Computed values

r2SCAN predicts that N-doped Σ3 (111)[1-10] symmetric tilt grain boundary in bcc W (Γ = 1/0.70 atoms/nm²) (remark: not checked against measurements) has an E<sub>seg</sub>^FS of an interstitial solute from bulk W, solute kept at its as-cleaved position (negative = bound) of -3.01 eV.
r2SCAN gives nitrogen at the coincidence-lattice interface between the (001) faces of W and TiN (areal solute density 1/0.80 nm⁻², commensurate 8:9 surface cells, θ = 45°, ε(TiN) = -0.2%, -0.2%) (remark: not checked against measurements; an idealized interface, with no sites tried inside the TiN) an E<sub>FS</sub>^seg, bulk W interstitial site to TiN fracture surface (negative if bound) of -0.34 eV.